DFT results

Calculations on lead zirconate titanate 50/50 (P4/mmm, No. 123) with AM05 yield a hole conductivity effective mass (directional harmonic mean) of 0.444 mₑ.
With DFT-PBE, we obtain for In4AlP3As2 (R3m, No. 160) (-0.8% biaxial strain parallel to (0001)) (remark: doubtful: the gap is so narrow that the bands may be inverted) a hole conductivity effective mass (directional harmonic mean) of 0.093 mₑ.
With WC, we obtain for BiGaO3 (R3c, No. 161) (-2.25% biaxial strain parallel to (0001)) a hole conductivity effective mass (directional harmonic mean) of 1.570 mₑ.
Calculations on a sheet of GeBiSbTe4 with DFT-PBEsol yield a hole conductivity effective mass (directional harmonic mean) of 0.377 mₑ.
With DFT (LDA), we obtain for a sheet of ordered In0.375Ga0.625Se (biaxial in-plane strain ε = +2%) a hole conductivity effective mass (directional harmonic mean) of 2.977 mₑ, a total energy per atom referenced to zero strain of 6.380 meV/atom and a mean in-plane stress (σ_xx + σ_yy)/2 (negative in compression) of 1.640 N/m.
Calculations on HfPtS2Se2 (P2/m, No. 10) with DFT (LDA) yield a hole conductivity effective mass (directional harmonic mean) of 0.487 mₑ.
With GLLB-SC, we obtain for ordered W0.25Mo0.75Se2 (Pmm2, No. 25) (+0.75% biaxial strain parallel to (010)) a hole conductivity effective mass (directional harmonic mean) of 0.919 mₑ.
Calculations on CrMo3O12 (Pm, No. 6) with rVV10 yield a hole conductivity effective mass (directional harmonic mean) of 1.839 mₑ.